{"formula": "orthorhombic PtCuPS2", "sg": "Cmc21, no. 36", "xc": "r2SCAN meta-GGA", "average volume per atom [Å³/atom]": 17}
{"formula": "trigonal Ti3MoAl2C2", "sg": "P3m1, no. 156", "xc": "OFR2", "formation enthalpy [eV per atom]": -0.7}
{"formula": "CsLiSnBr6", "sg": "P312", "xc": "GGA-PBEsol", "average electron effective mass [mₑ]": 0.77}
{"formula": "trigonal MgCu2S2", "sg": "P-3m1, no. 164", "xc": "HSE06 hybrid DFT", "calculated direct band gap [eV]": 2.169}
{"formula": "orthorhombic Sr2Cu2Ga", "sg": "Immm, no. 71", "xc": "GGA-PBEsol", "remark": "without LO-TO splitting", "maximum zone-center phonon frequency (no LO-TO splitting) [1/cm]": 193}
{"formula": "triclinic YLu3S8", "sg": "P1, no. 1", "xc": "HSE06 hybrid DFT", "remark": "doubtful: it includes the strain energy of another functional's geometry", "formation enthalpy [eV per atom]": -1.9}
{"formula": "tetragonal W4Nb3", "sg": "I4/mmm, no. 139", "xc": "HSE06 hybrid DFT", "calculated energy band gap [eV]": 0.0}
{"formula": "La2GaFeO6", "sg": "R-3", "xc": "HSE06 hybrid DFT", "remark": "not the ground state; without LO-TO splitting", "maximum zone-center phonon frequency (no LO-TO splitting) [1/cm]": 718}
{"formula": "rhombohedral WTe2", "sg": "R3m, no. 160", "case": "(0001) in-plane biaxial strain of -1.5%", "xc": "r2SCAN+rVV10", "calculated direct band gap [eV]": 1.334}
{"formula": "Hf2PtS5Se", "sg": "P3m1", "case": "+2% uniaxial strain along [1-100]", "xc": "r2SCAN+D3(BJ)", "lattice parameter a [angstrom]": 3.667, "c lattice constant [angstrom]": 17.00, "crystallographic density D_x [g/cc]": 6.718, "average nearest-neighbor distance [angstrom]": 2.504, "minimum first-shell distance around Se [angstrom]": 2.651, "longest Se–neighbour distance in the first coordination sphere [angstrom]": 2.671}
{"formula": "trigonal Al2In3Ga3N8", "sg": "P3m1, no. 156", "xc": "BLYP", "remark": "doubtful: it includes the strain energy of another functional's geometry", "formation enthalpy [eV per atom]": -0.4}
{"formula": "tetragonal In4BiSb2Se", "sg": "I-42m, no. 121", "xc": "GAM", "formation enthalpy [eV per atom]": -0.1}
{"formula": "NaAlS2", "sg": "C2", "xc": "DFT-LDA", "formation enthalpy [eV per atom]": -1.2}
{"formula": "triclinic V5Pt", "sg": "P-1, no. 2", "xc": "r2SCAN meta-GGA", "average DOS within approximately ±0.4 eV of the Fermi level [states/eV per atom]": 0.810}
{"formula": "rhombohedral Pb4HgSTe4", "sg": "R-3m, no. 166", "xc": "GGA-PBEsol", "remark": "without LO-TO splitting", "maximum zone-center phonon frequency (no LO-TO splitting) [1/cm]": 181}
{"formula": "Ag3In2Ge", "sg": "P6/mmm", "xc": "GGA-PBEsol", "formation enthalpy [eV per atom]": 0.1}
{"formula": "cubic CaLi2In", "sg": "Fm-3m, no. 225", "xc": "HSE06 hybrid DFT", "remark": "doubtful: it includes the strain energy of another functional's geometry", "formation enthalpy [eV per atom]": -0.3}
{"formula": "rhombohedral Zr2AuC", "sg": "R-3m, no. 166", "xc": "MACE-MPA-0 (machine-learned potential)", "second-order elastic constant C44 [GPa]": 73.22, "Poisson's ratio ν_H in the Hill approximation": 0.310, "polycrystalline longitudinal elastic wave velocity v_l [km/s]": 5.000, "v_t (polycrystal) [km/s]": 2.625, "θ_D^el [K]": 338.4}
{"formula": "γ-MoC", "sg": "P-6m2", "xc": "DFT-LDA", "remark": "without LO-TO splitting", "maximum zone-center phonon frequency (no LO-TO splitting) [1/cm]": 626}
{"formula": "ZnZrIrNi", "sg": "F-43m", "case": "on the lattice of MgZrIrNi", "xc": "GGA-PBEsol", "remark": "without LO-TO splitting", "maximum zone-center phonon frequency (no LO-TO splitting) [1/cm]": 198}
{"formula": "cubic ZrPtPb", "sg": "F-43m, no. 216", "xc": "r2SCAN meta-GGA", "remark": "without LO-TO splitting", "maximum zone-center phonon frequency (no LO-TO splitting) [1/cm]": 173}
{"formula": "hexagonal Mg2AgAl", "sg": "P63/mmc, no. 194", "xc": "r2SCAN meta-GGA", "crystallographic density D_x [g/cc]": 3.957, "average nearest-neighbor distance [angstrom]": 2.745, "lattice parameter a [angstrom]": 4.534, "c lattice constant [angstrom]": 8.649, "average Ag-site bond length (11 nearest neighbors) [angstrom]": 2.869}
{"formula": "cubic ScGaF6", "sg": "Fm-3m, no. 225", "case": "fixed ScAlF6 cell", "xc": "GW (G0W0 from HSE06)", "calculated direct band gap [eV]": 11.97}
{"formula": "orthorhombic Na2GaI3", "sg": "Immm, no. 71", "xc": "DFT-LDA", "formation enthalpy [eV per atom]": -1.2}
{"formula": "hexagonal Ca3BPO3", "sg": "P63/mmc, no. 194", "xc": "DD-r2SCANH", "calculated energy band gap [eV]": 4.1}
{"formula": "trigonal ordered CdS0.125Se0.875", "sg": "P3m1, no. 156", "xc": "GGA-PBEsol", "remark": "without LO-TO splitting", "maximum zone-center phonon frequency (no LO-TO splitting) [1/cm]": 276}
{"formula": "rhombohedral YAl2CNO", "sg": "R-3m, no. 166", "xc": "DFT-LDA", "remark": "doubtful: the gap is so narrow that the bands may be inverted", "average electron effective mass [mₑ]": 0.34}
{"formula": "ZrNi2Si2", "sg": "I4/mmm", "xc": "r2SCAN meta-GGA", "remark": "without LO-TO splitting", "maximum zone-center phonon frequency (no LO-TO splitting) [1/cm]": 493}
{"formula": "tetragonal BaCuAlSi2", "sg": "I-4m2, no. 119", "xc": "MACE-MPA-0 (machine-learned potential)", "average volume per atom [Å³/atom]": 20}
{"formula": "trigonal GaAl3As3Sb", "sg": "P3m1, no. 156", "xc": "MS2", "calculated energy band gap [eV]": 0.6}
{"formula": "rhombohedral In3AlSb2As2", "sg": "R3m, no. 160", "case": "(0001) in-plane biaxial strain of -2.4%", "xc": "GGA-PBEsol", "lowest zone-center optical phonon frequency (negative if imaginary) [1/cm]": 25.80}
{"formula": "monoclinic SbOCl2Br", "sg": "C2/m, no. 12", "xc": "HSE06+D3(BJ)", "average electron effective mass [mₑ]": 1.13}